m-zirconium oxide, niobium-on-zirconium substitution paired with an oxygen self-interstitial, charge 0, spin 1/2, about C1 symmetry, nucleus: O with 3 Zr at 2.04 to 2.18 Å, 2.56 Å from the atom with the most spin by r2SCAN on HSE06 geometries (remark: this charge is never the stable one) -> quadrupole coupling eQVzz/h of ¹⁷O -0.76 MHz, net spin on the atom (in its Voronoi cell) 0.034 electrons
amorphous Al2O3 with 7.2 OH per nm², C atom (bonded to 3 H and N; one of 4 alike) of intact adsorbed Zr(NEtMe)4, coverage 0.45 per nm² by r2SCAN ΔSCF on r2SCAN+rVV10 geometries (remark: not checked against measurements; one small patch, and a learned potential made the glass; the surface is metastable, as it has a lower form; at best metastable, as a reacted form is lower; a bond of the surface opens) -> core-level C 1s binding-energy shift (relative to C bonded to 3 H and N in gaseous Zr(NEtMe)4, a mean over 4 such atoms) -0.27 eV, initial-state part of the C 1s shift (relative to C bonded to 3 H and N in gaseous Zr(NEtMe)4, a mean over 4 such atoms) 0.56 eV, final-state (screening) part of the C 1s shift (relative to C bonded to 3 H and N in gaseous Zr(NEtMe)4, a mean over 4 such atoms) -0.83 eV